Computed values

| formula | symmetry | method | onset of the high-absorption region (α ≥ 10/μm) [eV] | optical reflectivity at a wavelength of 589 nm [%] | 589 nm refractive index | imaginary refractive index (589 nm) | 193 nm refractive index | imaginary refractive index (193 nm) | experiment |
|---|---|---|---|---|---|---|---|---|---|
| Y2S3 | Fddd | DFT (r2SCAN) | 3.049 | 19.95 | 2.614 | 0.000 | 2.254 | 1.553 | Y2S3 (P21/m): refractive index = 2.61 (at 589 nm, only one index listed) |